Ca3Ni2Ge7 [Cmmm, No. 65] | DFT (r2SCAN) | mean atomic volume: 18.8 Å3/atom